Compound & Space group & System & Functional & Remark & Result \\
\hline
Zr$_{2}$CoGe(001) surface & No. 11 & 20.6 Å film & DFT (r2SCAN) & - & average nearest-neighbor distance ⟨d$_{NN}$⟩ 2.542 angstrom; separation of the film's two opposite outermost atomic planes 19.29 angstrom; shortest interatomic distance d$_{min}$ 2.419 angstrom \\
Mn$_{2}$AlSi(100) surface & No. 139 & 7.5 Å film & DFT (r2SCAN) & - & average nearest-neighbor distance ⟨d$_{NN}$⟩ 2.542 angstrom; separation of the film's two opposite outermost atomic planes 6.042 angstrom; shortest interatomic distance d$_{min}$ 2.518 angstrom \\
MnFe$_{4}$Co(11$\bar{2}$0) surface & No. 156 & 7.3 Å film & DFT-PBEsol & doubtful & average nearest-neighbor distance ⟨d$_{NN}$⟩ 2.345 angstrom; separation of the film's two opposite outermost atomic planes 6.184 angstrom; shortest interatomic distance d$_{min}$ 2.305 angstrom \\
Ca$_{3}$Ir$_{2}$Zn$_{3}$(001) surface & No. 63 & 7.4 Å film & DFT (r2SCAN) & - & average nearest-neighbor distance ⟨d$_{NN}$⟩ 2.649 angstrom; separation of the film's two opposite outermost atomic planes 6.134 angstrom; shortest interatomic distance d$_{min}$ 2.437 angstrom \\
VPd$_{5}$Au$_{2}$(100) surface & No. 139 & 3.9 Å film & DFT-PBEsol & - & average nearest-neighbor distance ⟨d$_{NN}$⟩ 2.532 angstrom; separation of the film's two opposite outermost atomic planes 3.046 angstrom; shortest interatomic distance d$_{min}$ 2.354 angstrom \\
Tl$_{2}$ReCl$_{6}$(111) surface & No. 225 & 11.2 Å film & hybrid DFT (HSE06) & not the ground state & average nearest-neighbor distance ⟨d$_{NN}$⟩ 2.577 angstrom; separation of the film's two opposite outermost atomic planes 8.542 angstrom; shortest interatomic distance d$_{min}$ 2.345 angstrom \\
ScBi$_{2}$AlO$_{6}$(010) surface & No. 14 & 11.2 Å film & DFT-PBEsol & - & average nearest-neighbor distance ⟨d$_{NN}$⟩ 1.996 angstrom; separation of the film's two opposite outermost atomic planes 10.40 angstrom; shortest interatomic distance d$_{min}$ 1.801 angstrom \\
Cu$_{7}$GaSi$_{2}$(100) surface & No. 139 & 7.9 Å film & DFT (r2SCAN) & - & average nearest-neighbor distance ⟨d$_{NN}$⟩ 2.349 angstrom; separation of the film's two opposite outermost atomic planes 7.461 angstrom; shortest interatomic distance d$_{min}$ 2.264 angstrom \\
LiBa2CuP2 & P-6m2 & (11-20) surface, 4.3 Å film & hybrid DFT (HSE06) & - & average nearest-neighbor distance ⟨d$_{NN}$⟩ 2.538 angstrom; separation of the film's two opposite outermost atomic planes 2.632 angstrom; shortest interatomic distance d$_{min}$ 2.221 angstrom \\
La$_{3}$FeGa$_{3}$Ge$_{2}$(10$\bar{1}$0) surface & No. 189 & 12.3 Å film & DFT (r2SCAN) & - & average nearest-neighbor distance ⟨d$_{NN}$⟩ 2.599 angstrom; separation of the film's two opposite outermost atomic planes 10.90 angstrom; shortest interatomic distance d$_{min}$ 2.293 angstrom \\
SnP2O6F2 & P-3 & sheet, 2 layers & HSE06+D3 & - & average nearest-neighbor distance ⟨d$_{NN}$⟩ 1.559 angstrom; thickness excluding van der Waals radii 13.03 angstrom; average spacing between adjacent layers 6.781 angstrom \\
NiFe(100) surface & No. 129 & 3.7 Å film & DFT-PBEsol & - & average nearest-neighbor distance ⟨d$_{NN}$⟩ 2.336 angstrom; separation of the film's two opposite outermost atomic planes 2.313 angstrom; shortest interatomic distance d$_{min}$ 2.269 angstrom \\
Rb$_{2}$Te$_{5}$(110) surface & No. 12 & 6.7 Å film & hybrid DFT (HSE06) & - & average nearest-neighbor distance ⟨d$_{NN}$⟩ 3.043 angstrom; separation of the film's two opposite outermost atomic planes 4.524 angstrom; shortest interatomic distance d$_{min}$ 2.742 angstrom \\
AgCd2AlS4 & I-42m & (100) surface, 5.7 Å film & hybrid DFT (HSE06) & - & average nearest-neighbor distance ⟨d$_{NN}$⟩ 2.302 angstrom; separation of the film's two opposite outermost atomic planes 5.783 angstrom; shortest interatomic distance d$_{min}$ 2.187 angstrom \\
Al$_{2}$GeTe(110) surface & No. 122 & 6.3 Å film & hybrid DFT (HSE06) & - & average nearest-neighbor distance ⟨d$_{NN}$⟩ 2.521 angstrom; separation of the film's two opposite outermost atomic planes 5.259 angstrom; shortest interatomic distance d$_{min}$ 2.441 angstrom \\
YAuO$_{2}$(10$\bar{1}$0) surface & No. 194 & 9.2 Å film & DFT (r2SCAN) & - & average nearest-neighbor distance ⟨d$_{NN}$⟩ 2.066 angstrom; separation of the film's two opposite outermost atomic planes 8.003 angstrom; shortest interatomic distance d$_{min}$ 2.015 angstrom \\